Calculated properties

| Crystal | Symmetry | Method | Result |
|---|---|---|---|
| Rh3Si | I4/mcm | PET-OMAD-S (machine-learned potential) | G_VRH 109.5 GPa; Hill Young's modulus EH 287.4 GPa; elastic constant C11 408.1 GPa; elastic constant C12 151.2 GPa; elastic constant C13 193.0 GPa; elastic constant C33 411.9 GPa |
| LiSePS | Pm | r²SCAN | G_VRH 22.37 GPa; Hill Young's modulus EH 54.52 GPa; polycrystalline Poisson's ratio ν (Hill average) 0.219; longitudinal sound velocity vl (polycrystalline) 4.430 km/s; polycrystalline shear wave velocity 2.658 km/s; Debye temperature from elastic wave velocities 325.1 K |
| Y2Rh3Cu | R-3m | MACE-MPA-0 (machine-learned potential) | G_VRH 39.78 GPa; Hill Young's modulus EH 107.8 GPa; elastic constant C11 193.5 GPa; elastic constant C12 105.2 GPa; elastic constant C13 85.70 GPa; elastic constant C33 182.3 GPa |
| LaTaGe | P4/nmm | PET-OMat-S (machine-learned potential) | G_VRH 19.39 GPa; Hill Young's modulus EH 51.77 GPa; elastic constant C11 93.16 GPa; elastic constant C12 84.34 GPa; elastic constant C13 29.38 GPa; elastic constant C33 53.05 GPa |
| LiTaRuPb | F-43m | PET-MAD-S 1.6+D3(BJ) (machine-learned potential) | G_VRH 56.22 GPa; Hill Young's modulus EH 153.2 GPa; elastic constant C11 241.9 GPa; elastic constant C12 158.5 GPa; elastic constant C44 68.65 GPa; polycrystalline Poisson's ratio ν (Hill average) 0.363 |
| Na3LiBr4 | Pm-3m | PET-OMAD-S (machine-learned potential) | G_VRH 13.33 GPa; Hill Young's modulus EH 33.26 GPa; max. Γ phonon freq. (computed cell) 167.0 cm-1; polycrystalline Poisson's ratio ν (Hill average) 0.248; longitudinal sound velocity vl (polycrystalline) 3.459 km/s; polycrystalline shear wave velocity 2.003 km/s |
| TlCuAgInCl6 | R3 | PET-OMat-S (machine-learned potential) | G_VRH 4.84 GPa; Hill Young's modulus EH 13.08 GPa; max. Γ phonon freq. (computed cell) 255.3 cm-1; polycrystalline Poisson's ratio ν (Hill average) 0.349; longitudinal sound velocity vl (polycrystalline) 2.301 km/s; polycrystalline shear wave velocity 1.107 km/s |
| Zn2As3Br | C2/c | PET-MAD-S 1.6+D3(BJ) (machine-learned potential) | G_VRH 29.76 GPa; Hill Young's modulus EH 74.15 GPa; polycrystalline Poisson's ratio ν (Hill average) 0.246; longitudinal sound velocity vl (polycrystalline) 4.031 km/s; polycrystalline shear wave velocity 2.341 km/s; Debye temperature from elastic wave velocities 275.2 K |
| Ag3SbS2TeSe | P1 | PET-OMAD-S (machine-learned potential) | G_VRH 12.19 GPa; Hill Young's modulus EH 32.63 GPa; max. Γ phonon freq. (computed cell) 316.4 cm-1; enthalpy of mixing ΔH_mix from the C2 end members Ag3SbS2Se2 and Ag3SbS2Te2 1.303 meV/atom; polycrystalline Poisson's ratio ν (Hill average) 0.339; longitudinal sound velocity vl (polycrystalline) 2.937 km/s |
| Sn3PbGe8 | Cm | MACE-MPA-0 (machine-learned potential) | G_VRH 20.64 GPa; Hill Young's modulus EH 54.62 GPa; max. Γ phonon freq. (computed cell) 234.7 cm-1; enthalpy of mixing ΔH_mix from the Imma end members SnGe2 and PbGe2 8.688 meV/atom; polycrystalline Poisson's ratio ν (Hill average) 0.323; longitudinal sound velocity vl (polycrystalline) 3.698 km/s |
| RbNaSe | P4/nmm | GAM | G_VRH 10.11 GPa; Hill Young's modulus EH 25.59 GPa; elastic constant C11 35.21 GPa; elastic constant C12 5.92 GPa; elastic constant C13 13.26 GPa |
| CsTaOBr3Cl | P1 | PBEsol | G_VRH 9.00 GPa; Hill Young's modulus EH 21.79 GPa; max. Γ phonon freq. (computed cell) 552.6 cm-1; enthalpy of mixing ΔH_mix from the C2 end members CsTaOCl4 and CsTaOBr4 -1.629 meV/atom; polycrystalline Poisson's ratio ν (Hill average) 0.211; longitudinal sound velocity vl (polycrystalline) 2.215 km/s |
| Ca2MgY | P4mm | PET-OMAD-S (machine-learned potential) | G_VRH 12.42 GPa; Hill Young's modulus EH 31.87 GPa; elastic constant C11 40.18 GPa; elastic constant C12 11.54 GPa; elastic constant C13 22.18 GPa; elastic constant C33 28.68 GPa |
| stannite Cu2CdSiTe4 | - | PBEsol | G_VRH 22.83 GPa; Hill Young's modulus EH 60.28 GPa; elastic constant C11 76.00 GPa; elastic constant C12 46.82 GPa; elastic constant C13 46.36 GPa |
| PtLi2Cu4 | I4/mmm | MACE-MPA-0 (machine-learned potential) | G_VRH 38.05 GPa; Hill Young's modulus EH 99.52 GPa; elastic constant C11 160.5 GPa; elastic constant C12 35.30 GPa; elastic constant C13 65.80 GPa; elastic constant C33 121.8 GPa |
| MgPb2SnS4 | C2/m | PBEsol | G_VRH 31.36 GPa; Hill Young's modulus EH 80.35 GPa; polycrystalline Poisson's ratio ν (Hill average) 0.281; longitudinal sound velocity vl (polycrystalline) 4.098 km/s; polycrystalline shear wave velocity 2.262 km/s |